According to hybrid DFT (HSE06), the Si_As-Vac_As associate in GaAs (charge +1, spin 1/2, about Cs symmetry, nucleus: Ga with 1 Si at 2.35 Å and 2 As at 2.42 Å, 4.32 Å from the atom with the most spin) (remark: this charge is never the stable one) has a net spin on the atom (in its Voronoi cell) of 0.077 electrons, a net s spin on the atom (in its PAW sphere) of 0.002 electrons, a net p spin on the atom (in its PAW sphere) of 0.026 electrons and a net d spin on the atom (in its PAW sphere) of 0.001 electrons.

At the r²SCAN+rVV10 level, tetragonal (P42/nmc) HfO2 with Tb on 6.25% of the cation sites and compensating vacancies on 1.56% of the O sites (stress-free, one quasi-random Hf30Tb2O63 cell) (remark: not checked against measurements) shows a mean optical permittivity of 4.73.

At the HSE06 on r²SCAN geometries level, a Zn atom (bonded to 4 O; 3.34 Å from the defect) at an O vacancy (charge 0; the missing O was bonded to 2 In and 1 Ga; nearest metals In at 1.3 Å, In at 1.8 Å, Ga at 2.9 Å, Zn at 3.3 Å and Zn at 3.5 Å) in non-crystalline In–Ga–Zn oxide with [In]:[Ga]:[Zn] = 1:3:2 (remark: such values missed their lab check; a learned potential made the glass) shows a quadrupole coupling C_Q of ⁶⁷Zn of 31.2 MHz.

According to HSE06 on r²SCAN geometries, an O atom (bonded to 2 In and 1 Zn at 2.04 to 2.15 Å) in non-crystalline In–Ga–Zn oxide with [In]:[Ga]:[Zn] = 1:2:1 (defect-free, melt-quenched sample 5) (remark: such values missed their lab check; a learned potential made the glass) has a quadrupole coupling C_Q of ¹⁷O of -2.98 MHz.

At the harmonic transition-state theory on optB88-vdW//rev-vdW-DF2 level, the reaction Ru(CH3)Cp(CO)2* → Ru(CH3)(CO)2* + (Cp)* on Ru(0001) precovered with 10.1 H per nm² (in-plane cell area 1.59 nm²) (remark: the same calculation in rev-vdW-DF2 missed its lab check on clean surfaces' barriers; the search may have missed a lower arrangement of the layer; DFT didn't follow the whole path; may be too fast, as any rise to the separated fragments isn't counted) shows a log10 of the forward rate constant in s⁻¹ (200 °C) of 7.4, a log10 of the forward rate constant in s⁻¹ (300 °C) of 8.6, a log10 of the forward rate constant in s⁻¹ (400 °C) of 9.5 and a log10 of the reaction probability per collision from the gas (300 °C, if the layer doesn't block it) of 0.0.

At the r²SCAN ΔSCF level, an O atom (neighbours Zn at 1.93 Å (which has 4 O), In at 2.09 Å (6 O), In at 2.13 Å (5 O); 2.51 Å from the defect) at an O vacancy with one H 2.6 Å away (charge -1; as H on metal; the missing O was bonded to 2 In and 2 Zn; the metals nearest to the vacant site are Zn at 1.6 Å, In at 1.9 Å, In at 2.1 Å, Zn at 2.5 Å and Zn at 3.5 Å) in non-crystalline In–Ga–Zn oxide with [In]:[Ga]:[Zn] = 2:1:1 (remark: not checked against measurements; a learned potential made the glass; metals trap two of the electrons, and in HSE06 such forms are almost never as stable as charge +1; without the cell's charged background, about 0.2 eV higher per unit of positive charge) shows a core-level O 1s binding-energy shift (relative to its element's mean in the defect-free film) of -0.64 eV.

According to rev-vdW-DF2, the band of the rock of CH3 bonded to N (the 2nd highest in wavenumber of 4 such; 2 modes per cell) at the reacting site after the step SiMe3(NMe2) → SiMe3* + NMe2* on clean hexagonal La2O3(0001) (in-plane cell area of 1.2 nm²) (remark: not checked against measurements; the product may have lower forms) has an infrared intensity (per cell, field normal to the surface) of 4.3 km/mol.

At the PBEsol on r²SCAN geometries level, vacancy-mediated Y diffusion in TiSi2 in Fddd (replacing titanium, with a titanium-site vacancy as its partner, axes labelled in order of increasing length a, b, c) (remark: not checked against measurements; an upper bound; activation energies built on it missed their lab check) shows a migration barrier (along [10-1]) of 3.98 eV, a upper bound on the migration barrier (in all three dimensions) of 3.98 eV and a top of the highest hop in which the guest moves (above the lowest guest-vacancy pair) of 3.50 eV.